Calculated properties

r2SCAN+U predicts that KCeIn2Br6 (R3) has an occupation n_3p per K atom of 6.0, a mean energy of the filled potassium 3p states measured from the valence band edge of -13.10 eV, an occupation n_5d per Ce atom of 1.6, an occupation n_4f per Ce atom of 1.2, a mean energy of the filled cerium 4f states measured from the valence band edge of -0.12 eV and an occupation n_5s per In atom of 1.9. r2SCAN+rVV10 predicts that RuHCl5 (C2/c) has an occupation n_4d per Ru atom of 6.4, a mean energy of the filled ruthenium 4d states measured from the valence band edge of -2.99 eV, an occupation n_1s per H atom of 0.5, a mean energy of the filled hydrogen 1s states measured from the valence band edge of -6.31 eV, an occupation n_3p per Cl atom of 5.3 and a mean energy of the filled chlorine 3p states measured from the valence band edge of -2.71 eV. DFT (r2SCAN) gives LaFe4Ga8 (I4/mmm) an occupation n_4s per Ga atom of 1.1, a Ga 4s-band center vs. E_F (occupied states) of -6.73 eV, an occupation n_4p per Ga atom of 2.2 and a Ga 4p-band center vs. E_F (occupied states) of -4.02 eV. DFT (r2SCAN) gives GdMnGe (Pnma) an occupation n_5d per Gd atom of 2.3, a Gd 5d-band center vs. E_F (occupied states) of -2.29 eV, an occupation n_4f per Gd atom of 7.0, a Gd 4f-band center vs. E_F (occupied states) of -5.34 eV, an occupation n_3d per Mn atom of 5.5 and a Mn 3d-band center vs. E_F (occupied states) of -3.40 eV. DFT (r2SCAN) gives LaRh2Al3 (Cmcm) an occupation n_3p per Al atom of 2.0 and an Al 3p-band center vs. E_F (occupied states) of -3.07 eV. DFT (r2SCAN) predicts that Mn2NiIn (F-43m) has an occupation n_3d per Mn atom of 5.6, a Mn 3d-band center vs. E_F (occupied states) of -3.40 eV, an occupation n_3d per Ni atom of 8.9, a Ni 3d-band center vs. E_F (occupied states) of -1.75 eV, an occupation n_5s per In atom of 1.3 and an In 5s-band center vs. E_F (occupied states) of -6.71 eV. DFT (r2SCAN) predicts that Ti3VIn2N2 (P3m1) has an occupation n_3d per Ti atom of 2.7, a Ti 3d-band center vs. E_F (occupied states) of -2.54 eV, an occupation n_3d per V atom of 3.7, a V 3d-band center vs. E_F (occupied states) of -2.27 eV, an occupation n_5s per In atom of 1.1 and an In 5s-band center vs. E_F (occupied states) of -6.07 eV. DFT (r2SCAN) predicts that CaLaMgTaO6 (Pc) has an occupation n_5d per La atom of 1.2, a mean energy of the filled lanthanum 5d states measured from the valence band edge of -2.32 eV, an occupation n_4f per La atom of 0.2, a mean energy of the filled lanthanum 4f states measured from the valence band edge of -1.29 eV, an occupation n_5d per Ta atom of 2.3 and a mean energy of the filled tantalum 5d states measured from the valence band edge of -3.18 eV. DFT (r2SCAN) gives Cu4In (I4/m) an occupation n_3d per Cu atom of 9.8, a Cu 3d-band center vs. E_F (occupied states) of -3.17 eV, an occupation n_5s per In atom of 1.3, an In 5s-band center vs. E_F (occupied states) of -6.55 eV, an occupation n_5p per In atom of 2.8 and an In 5p-band center vs. E_F (occupied states) of -3.85 eV. DFT (r2SCAN) gives In2Rh2O7 (Fd-3m) an occupation n_5s per In atom of 0.6, an In 5s-band center vs. E_F (occupied states) of -5.58 eV, an occupation n_5p per In atom of 0.7, an In 5p-band center vs. E_F (occupied states) of -4.35 eV, an occupation n_4d per Rh atom of 6.9 and a Rh 4d-band center vs. E_F (occupied states) of -3.21 eV. DFT (r2SCAN) gives Sc12FeAl3 (Cmmm) an occupation n_3d per Sc atom of 1.9, a Sc 3d-band center vs. E_F (occupied states) of -1.14 eV, an occupation n_3d per Fe atom of 6.5, a Fe 3d-band center vs. E_F (occupied states) of -2.85 eV, an occupation n_3p per Al atom of 2.8 and an Al 3p-band center vs. E_F (occupied states) of -1.86 eV. DFT (r2SCAN) predicts that YCoGe (P4/nmm) has an occupation n_4d per Y atom of 2.2, an Y 4d-band center vs. E_F (occupied states) of -2.28 eV, an occupation n_3d per Co atom of 7.8, a Co 3d-band center vs. E_F (occupied states) of -2.07 eV, an occupation n_4s per Ge atom of 1.4 and a Ge 4s-band center vs. E_F (occupied states) of -9.13 eV. DFT (r2SCAN) predicts that AgTeO3 (P2_1/c) has an occupation n_2p per O atom of 5.0 and a mean energy of the filled oxygen 2p states measured from the valence band edge of -3.54 eV. r2SCAN+rVV10 gives C12H8O2S (P2_1) an occupation n_3p per S atom of 3.7 and a mean energy of the filled sulfur 3p states measured from the valence band edge of -2.93 eV. DFT (r2SCAN) predicts that barium metaphosphate (P2_1/c) has an occupation n_5p per Ba atom of 6.0, a mean energy of the filled barium 5p states measured from the valence band edge of -9.65 eV, an occupation n_3p per P atom of 1.1, a mean energy of the filled phosphorus 3p states measured from the valence band edge of -5.34 eV, an occupation n_2p per O atom of 5.1 and a mean energy of the filled oxygen 2p states measured from the valence band edge of -2.59 eV. DFT (r2SCAN) gives BaSrYSbO6 (F-43m) an occupation n_5p per Ba atom of 5.9, a mean energy of the filled barium 5p states measured from the valence band edge of -10.58 eV, an occupation n_4d per Y atom of 1.4, a mean energy of the filled yttrium 4d states measured from the valence band edge of -2.50 eV, an occupation n_5s per Sb atom of 0.7 and a mean energy of the filled antimony 5s states measured from the valence band edge of -7.24 eV. r2SCAN+U gives Fr2MnF6 (Fm-3m) an occupation n_3d per Mn atom of 4.6, a mean energy of the filled manganese 3d states measured from the valence band edge of -3.21 eV, an occupation n_2p per F atom of 5.6 and a mean energy of the filled fluorine 2p states measured from the valence band edge of -1.73 eV. DFT (r2SCAN) gives BaRuVO6 (P312) an occupation n_2p per O atom of 4.9 and a mean energy of the filled oxygen 2p states measured from the valence band edge of -3.12 eV. DFT (r2SCAN) gives Sr2AgCuSe2F2 (P-4m2) an occupation n_4d per Ag atom of 9.8, a mean energy of the filled silver 4d states measured from the valence band edge of -4.06 eV, an occupation n_3d per Cu atom of 9.9, a mean energy of the filled copper 3d states measured from the valence band edge of -1.45 eV, an occupation n_4p per Se atom of 5.2 and a mean energy of the filled selenium 4p states measured from the valence band edge of -2.85 eV. DFT (r2SCAN) predicts that Ca2In8Al (P4/mmm) has an occupation n_5s per In atom of 1.3, an In 5s-band center vs. E_F (occupied states) of -5.02 eV, an occupation n_5p per In atom of 2.0, an In 5p-band center vs. E_F (occupied states) of -2.92 eV, an occupation n_3p per Al atom of 2.1 and an Al 3p-band center vs. E_F (occupied states) of -4.16 eV. DFT (r2SCAN) gives Na4AgPd3O8 (C2/m) an occupation n_4d per Ag atom of 9.4, a mean energy of the filled silver 4d states measured from the valence band edge of -3.86 eV, an occupation n_4d per Pd atom of 8.1, a mean energy of the filled palladium 4d states measured from the valence band edge of -3.43 eV, an occupation n_2p per O atom of 5.0 and a mean energy of the filled oxygen 2p states measured from the valence band edge of -3.40 eV. r2SCAN+rVV10 predicts that TiP2S6 (Fdd2) has an occupation n_3d per Ti atom of 2.6, a mean energy of the filled titanium 3d states measured from the valence band edge of -2.48 eV, an occupation n_3p per P atom of 2.9, an occupation n_3p per S atom of 4.5 and a mean energy of the filled sulfur 3p states measured from the valence band edge of -2.32 eV. DFT (r2SCAN) predicts that TiCu2Au (F-43m) has an occupation n_3d per Ti atom of 3.0, a Ti 3d-band center vs. E_F (occupied states) of -2.09 eV, an occupation n_3d per Cu atom of 9.7, a Cu 3d-band center vs. E_F (occupied states) of -2.92 eV, an occupation n_5d per Au atom of 9.5 and an Au 5d-band center vs. E_F (occupied states) of -5.58 eV. DFT (r2SCAN) predicts that Gd2AlGe2 (C2/c) has an occupation n_4s per Ge atom of 1.3, a Ge 4s-band center vs. E_F (occupied states) of -8.79 eV, an occupation n_4p per Ge atom of 2.9 and a Ge 4p-band center vs. E_F (occupied states) of -2.93 eV. r2SCAN+U gives Na2Mn(PO4)F (P2_1/c) an occupation n_2p per F atom of 5.8 and a mean energy of the filled fluorine 2p states measured from the valence band edge of -3.98 eV. r2SCAN+rVV10 gives RbLiPbO2 (C2/m) an occupation n_2p per O atom of 5.2 and a mean energy of the filled oxygen 2p states measured from the valence band edge of -1.43 eV. DFT (r2SCAN) predicts that Ca2AlGeP (P21/m) has an occupation n_3p per Al atom of 2.1, an occupation n_4s per Ge atom of 1.4, a mean energy of the filled germanium 4s states measured from the valence band edge of -8.11 eV, an occupation n_4p per Ge atom of 3.7, a mean energy of the filled germanium 4p states measured from the valence band edge of -2.17 eV and an occupation n_3p per P atom of 4.7. r2SCAN+rVV10 gives CsBe2Br5 (C2) an occupation n_5p per Cs atom of 6.0, a mean energy of the filled cesium 5p states measured from the valence band edge of -6.34 eV, an occupation n_4p per Br atom of 5.3 and a mean energy of the filled bromine 4p states measured from the valence band edge of -1.43 eV. r2SCAN+rVV10 predicts that ordered Ba0.5Ca0.5S (P4/nmm) has an occupation n_5p per Ba atom of 6.0, a mean energy of the filled barium 5p states measured from the valence band edge of -11.37 eV, an occupation n_3p per S atom of 5.5 and a mean energy of the filled sulfur 3p states measured from the valence band edge of -1.03 eV. r2SCAN+rVV10 gives BaAgSeI (R-3m) an occupation n_5p per I atom of 5.7 and a mean energy of the filled iodine 5p states measured from the valence band edge of -1.54 eV. DFT (r2SCAN) predicts that Ce3FeAlS7 (P6_3) has an occupation n_3p per S atom of 4.7 and a mean energy of the filled sulfur 3p states measured from the valence band edge of -3.36 eV. DFT (r2SCAN) predicts that Zr2NbZn6 (P6/mmm) has an occupation n_4d per Zr atom of 3.6, a Zr 4d-band center vs. E_F (occupied states) of -1.76 eV, an occupation n_4d per Nb atom of 4.9, a Nb 4d-band center vs. E_F (occupied states) of -1.73 eV, an occupation n_3d per Zn atom of 9.9 and a Zn 3d-band center vs. E_F (occupied states) of -7.21 eV.